DFT results

hybrid DFT (HSE06) gives Cr2TiNbHf2N6 (C2) a highest zone-center phonon frequency of the computed cell of 678.7 cm⁻¹ and a max. atomic spin moment ms of 3.070 μB.

DFT (PBEsol) gives TaZn3 (P4/mmm) a resistivity–mean free path product in the basal plane of 12.58 10⁻¹⁶ Ω m², a ρλ product along [001] of 34.75 10⁻¹⁶ Ω m², a Hill-averaged Poisson ratio of 0.295, a polycrystalline longitudinal elastic wave velocity vl of 4.495 km/s, an aggregate shear-wave velocity VS of 2.421 km/s and a Debye temperature (elastic) of 329.5 K.

rMS-RPBEl predicts that WReS3Te (P3m1) has an electronic DOS in a window of about ±0.2 eV centered on the Fermi energy of 0.377 states/eV per atom.

PET-OMat-S (machine-learned potential) gives MnAu5 (Cmmm) a K0 of 128 GPa.

TASK predicts that CaLaAgSe3 (P21/m) has a harmonic mean of the directional hole effective masses of 0.867 m0.

DFT (PBEsol) gives Ba3Br2Cl4 (Amm2) a mean electronic dielectric constant ε∞ of 3.504 and a direction-averaged n(0) of 1.872.

PET-OMAD-S (machine-learned potential) predicts that NiCu3Ag2 (P-3m1) has a lowest zone-center optical phonon frequency (negative if imaginary) of 50.36 cm⁻¹.

PET-OMat-S (machine-learned potential) predicts that NbTiAl (Imma) has a K0 of 131 GPa.

DFT (r2SCAN) gives LiNi2Sb (Fm-3m) (remark: without LO-TO splitting) a highest-frequency Γ mode without LO–TO splitting of 393 cm⁻¹.

DFT (r2SCAN) predicts that Ti2CoPb (F-43m) (on the lattice of Ti2CoAl) has an electronic DOS in a window of about ±0.2 eV centered on the Fermi energy of 0.213 states/eV per atom, a mean magnitude of the group velocity on the Fermi surface of 2.320 10⁵ m/s, a spin polarisation of the electronic states near the Fermi level of 99.75 % and a max. atomic spin moment ms of 1.547 μB.

SevenNet-0 (machine-learned potential) gives ZnHfO3 (R-3) a K0 of 155 GPa.

HISS gives RbCoSe2 (I-4m2) a lowest zone-center optical phonon frequency (negative if imaginary) of -39.15 cm⁻¹.

DFT (r2SCAN) gives B2NP (P-4m2) (+1.5% biaxial strain in the (110) plane) (remark: without LO-TO splitting) a highest-frequency Γ mode without LO–TO splitting of 966 cm⁻¹.

DFT (r2SCAN) gives MgYInCu (F-43m) (on the lattice of MgYAgCu) an average distance from each atom to its closest neighbor of 2.947 Å and an avg. NN distance at the In site (8 neighbors) of 2.947 Å.

PET-OMAD-S (machine-learned potential) gives CsRbHgGeSe4 (I222) a K0 of 21 GPa.

DFT (r2SCAN) gives Fr2KAsH2F4 (I4/mmm) a mean atomic volume of 20.1 A^3/atom.